Simulation summary

low-density amorphous InGaZnO4 (5.24 g/cm³), Ga atom (bonded to 4 O; 3.60 Å from the defect) at interstitial H (charge -1; as H on metal; nearest metals Zn at 1.7 Å, Zn at 1.8 Å, Zn at 2.9 Å, In at 3.0 Å and Ga at 3.6 Å)
functional: r2SCAN
remark: such values missed their lab check; a learned potential made the glass; usually not the lowest form at this charge; includes a lasting rearrangement of the glass
quadrupole coupling C_Q of ⁷¹Ga: 7.0 MHz
field-gradient asymmetry η: 0.47